At the PBEsol level, a neutral vacancy on the iron sublattice in tetragonal MnFeCo₂Ni₄ (space group P4mm) (32-atom cell) shows a mean radial displacement of the defect's first coordination shell (positive outward) of -0.035 angstrom and a maximum host-atom displacement of 0.053 angstrom. According to r2SCAN, a neutral vacancy on the carbon sublattice (next to 6 Nb) in trigonal Hf₂TaNb₃C₆ (space group P3̄m1) (48-atom cell) has a mean radial displacement of the defect's first coordination shell (positive outward) of 0.070 angstrom and a maximum host-atom displacement of 0.077 angstrom. According to r2SCAN+rVV10, a neutral vacancy on the cadmium sublattice in tetragonal TlCdF₂Cl (space group P4mm) (30-atom cell) has a mean radial displacement of the defect's first coordination shell (positive outward) of 0.136 angstrom and a maximum host-atom displacement of 1.148 angstrom. At the r2SCAN level, a neutral aluminum-on-hafnium antisite defect (6-fold site) in hexagonal Hf₃AlN₂ (space group P6₃/mmc) (48-atom cell) shows a mean radial displacement of the defect's first coordination shell (positive outward) of -0.114 angstrom and a maximum host-atom displacement of 0.114 angstrom. At the r2SCAN+D3(BJ) level, a neutral vacancy on the tellurium sublattice in trigonal HfSnS₂Te₂ (space group P3̄m1) (24-atom cell) shows a mean radial displacement of the defect's first coordination shell (positive outward) of -0.026 angstrom and a maximum host-atom displacement of 0.056 angstrom. According to r2SCAN, a neutral As vacancy (site 2 of 6) in InGa3Al2As6 (space group Pm) (48-atom cell) has a mean radial displacement of the defect's first coordination shell (positive outward) of -0.184 angstrom and a maximum host-atom displacement of 0.446 angstrom. According to r2SCAN, a neutral Mg-on-Ni antisite in MgNi2In (space group P4/mmm) (32-atom cell) has a mean radial displacement of the defect's first coordination shell (positive outward) of 0.109 angstrom and a maximum host-atom displacement of 0.114 angstrom. At the r2SCAN+rVV10 level, a neutral selenium-on-sulfur antisite defect in hexagonal MoVS₂Se₂ (space group P6̄m2) (24-atom cell) (remark: doubtful: the result may have an error that comes from the set-up or the analysis) shows a mean radial displacement of the defect's first coordination shell (positive outward) of 0.037 angstrom. According to r2SCAN, a neutral P vacancy (3-fold site) in La2Ni3P4 (space group P-4m2) (36-atom cell) has a mean radial displacement of the defect's first coordination shell (positive outward) of 0.229 angstrom and a maximum host-atom displacement of 0.353 angstrom. According to r2SCAN, a neutral Si vacancy in Cu2ZnSiSe4 (space group I-42m) (32-atom cell) has a mean radial displacement of the defect's first coordination shell (positive outward) of -0.114 angstrom and a maximum host-atom displacement of 0.247 angstrom. At the r2SCAN level, a neutral vacancy on the vanadium sublattice in rhombohedral V₃Mo₄ (space group R3̄) (28-atom cell) shows a mean radial displacement of the defect's first coordination shell (positive outward) of -0.048 angstrom and a maximum host-atom displacement of 0.063 angstrom. At the r2SCAN level, a neutral vacancy on the tin sublattice in tetragonal TiRh₂Sn (space group I4/mmm) (32-atom cell) shows a mean radial displacement of the defect's first coordination shell (positive outward) of -0.096 angstrom and a maximum host-atom displacement of 0.217 angstrom.